Simulation summary

Ni5Ge3 (#193), neutral native Ni interstitial (Ni_{i}), 32 atoms per supercell by DFT-PBEsol → density of states N(E) averaged over approximately EF ± 0.4 eV 0.459 states/eV per atom
Ta2NbWS8 (#156), neutral missing S atom (VS) (site 8 of 8), 48 atoms per supercell by r2SCAN+SOC (remark: doubtful: the cells may differ in a second way, such as a distortion that only some of them made, so their differences needn't come from the stated change) → density of states N(E) averaged over approximately EF ± 0.4 eV 0.488 states/eV per atom
Sc6As3Sb2Bi (#12) by rMS-RPBEl → density of states N(E) averaged over approximately EF ± 0.4 eV 0.200 states/eV per atom
LaYPS (#160), Se atom occupying a S lattice site (SeS), 1 of 7 replaced by DFT-r2SCAN → density of states N(E) averaged over approximately EF ± 0.4 eV 0.349 states/eV per atom
CaY3Ni8 (Cm), Fe substituting for Ni (site 3 of 4), 1 in 24 by DFT-PBEsol → density of states N(E) averaged over approximately EF ± 0.4 eV 0.781 states/eV per atom, spin polarization near the Fermi level -10.27 %, net μ_spin per cell 3.115 μB, largest atomic spin magnetic moment 2.192 μB
ScAgSn (#186) by r2SCAN+SOC → density of states N(E) averaged over approximately EF ± 0.4 eV 0.279 states/eV per atom
CsCl-type RuAl, Mg atom occupying an Al lattice site (MgAl), 1 of 16 replaced by HSEsol → density of states N(E) averaged over approximately EF ± 0.4 eV 0.608 states/eV per atom
ZrTi2Fe3 (#123) by DFT-HSE06 → density of states N(E) averaged over approximately EF ± 0.4 eV 0.167 states/eV per atom
Cr2TiTa2C5 (R3m), V substituting for Ti, 1 in 4 by DFT-r2SCAN (remark: not the ground state) → density of states N(E) averaged over approximately EF ± 0.4 eV 0.320 states/eV per atom, spin polarization near the Fermi level 27.79 %, largest atomic spin magnetic moment 2.275 μB
Mg3RhAl3Si2 (#157), neutral interstitial B (B_{i}), 54 atoms per supercell by DFT (LDA) → density of states N(E) averaged over approximately EF ± 0.4 eV 0.307 states/eV per atom
LaIrAl2 (#160), Ni atom occupying an Ir lattice site (NiIr), 1 of 16 replaced by r2SCAN+rVV10 → density of states N(E) averaged over approximately EF ± 0.4 eV 0.642 states/eV per atom
D022 Pd3In, Au atom occupying a Pd lattice site (AuPd) (site 1 of 2), 1 of 24 replaced by DFT-r2SCAN → density of states N(E) averaged over approximately EF ± 0.4 eV 0.423 states/eV per atom
Zr8ZnN4 (#2) by MS-B86bl → density of states N(E) averaged over approximately EF ± 0.4 eV 0.571 states/eV per atom
BaPdSi3 (#107) by r2SCAN+SOC → density of states N(E) averaged over approximately EF ± 0.4 eV 0.324 states/eV per atom
MnFe2Co8Ni (#35) by HSE12 → density of states N(E) averaged over approximately EF ± 0.4 eV 0.195 states/eV per atom, spin polarization near the Fermi level -7.98 %, largest atomic spin magnetic moment 3.780 μB
W2IrCo (#123), neutral Ir on the Co site (IrCo), 32 atoms per supercell by DFT-r2SCAN → density of states N(E) averaged over approximately EF ± 0.4 eV 0.510 states/eV per atom
Mo3VSe7Te (#156), S atom occupying a Se lattice site (S_{Se}) (site 4 of 7), 1 of 21 replaced by TM → density of states N(E) averaged over approximately EF ± 0.4 eV 0.208 states/eV per atom, spin polarization near the Fermi level -21.07 %, net μ_spin per cell 2.726 μB, largest atomic spin magnetic moment 0.904 μB
Si7C5Ge2 (Imm2) by r2SCAN+SOC → density of states N(E) averaged over approximately EF ± 0.4 eV 0.116 states/eV per atom
ZrW2MoS8 (#25) by HSE06+D3(BJ) → density of states N(E) averaged over approximately EF ± 0.4 eV 0.152 states/eV per atom
Hf3C2Si (#194), Ge atom occupying a Si lattice site (GeSi), doped with 12.5% germanium by DFT-r2SCAN → density of states N(E) averaged over approximately EF ± 0.4 eV 0.261 states/eV per atom
CaCu3O4 (#65), Ba atom occupying a Ca lattice site (BaCa), 1 of 4 replaced by DFT-PBEsol (remark: doubtful: the moment doesn't fit the electron count, so bands are partly filled on this k-mesh) → density of states N(E) averaged over approximately EF ± 0.4 eV 0.335 states/eV per atom, spin polarization near the Fermi level 4.07 %, net μ_spin per cell 1.689 μB, largest atomic spin magnetic moment 0.244 μB
SrHf3As4 (#194), neutral missing As atom (VAs) (next to 6 Hf), 48 atoms per supercell by rev-vdW-DF2 → density of states N(E) averaged over approximately EF ± 0.4 eV 0.332 states/eV per atom
L12 TaRh3 (Pm-3m), Mn substituting for Rh, 1 in 24 by DFT-HSE06 → density of states N(E) averaged over approximately EF ± 0.4 eV 0.371 states/eV per atom, spin polarization near the Fermi level 7.87 %, net μ_spin per cell 3.157 μB, largest atomic spin magnetic moment 4.133 μB
La2Pt4AlGe3 (#115), Ba atom occupying a La lattice site (BaLa), 1 of 8 replaced by DFT-HSE06 → density of states N(E) averaged over approximately EF ± 0.4 eV 0.423 states/eV per atom
ScMnGe (#129), Fe atom occupying a Mn lattice site (FeMn), 1 of 8 replaced by DFT-PBEsol → density of states N(E) averaged over approximately EF ± 0.4 eV 0.771 states/eV per atom, spin polarization near the Fermi level -13.19 %, net μ_spin per cell 16.33 μB, largest atomic spin magnetic moment 2.156 μB
Zr3TiSb2As2 (#156) by MS-PBEl → density of states N(E) averaged over approximately EF ± 0.4 eV 0.348 states/eV per atom
TiPt3Se8 (#164), neutral Ti on the Pt site (TiPt) (site 1 of 2), 36 atoms per supercell by rVV10 (remark: doubtful: the average over energy may be far from the value at the Fermi level itself, and can even change the other way) → density of states N(E) averaged over approximately EF ± 0.4 eV 0.434 states/eV per atom
Hf4NiSi (#97), Au atom occupying a Ni lattice site (AuNi), 1 of 4 replaced by r2SCAN+rVV10 (remark: doubtful: the average over energy may be far from the value at the Fermi level itself, and can even change the other way) → density of states N(E) averaged over approximately EF ± 0.4 eV 0.982 states/eV per atom
Ba2SrCr2O8 (#160), neutral missing O atom (VO) (site 4 of 4), 26 atoms per supercell by DFT-HSE06 → density of states N(E) averaged over approximately EF ± 0.4 eV 0.000 states/eV per atom, net μ_spin per cell 6 μB, largest atomic spin magnetic moment 2.202 μB
Si4C3Ge (#25), N atom occupying a C lattice site (NC) (site 2 of 2), doped with 8.33% nitrogen by LAK (remark: doubtful: the cells may differ in a second way, such as a distortion that only some of them made, so their differences needn't come from the stated change) → density of states N(E) averaged over approximately EF ± 0.4 eV 0.080 states/eV per atom
Co3Si (P63/mmc), Ga substituting for Si, 1 in 6 by r2SCAN+rVV10 → density of states N(E) averaged over approximately EF ± 0.4 eV 0.923 states/eV per atom, spin polarization near the Fermi level -61.32 %, net μ_spin per cell 23.62 μB, largest atomic spin magnetic moment 1.434 μB
Ru2Co (#164), Fe atom occupying a Ru lattice site (FeRu), 1 of 18 replaced by DFT-HSE06 → density of states N(E) averaged over approximately EF ± 0.4 eV 0.530 states/eV per atom, spin polarization near the Fermi level 2.04 %, largest atomic spin magnetic moment 3.481 μB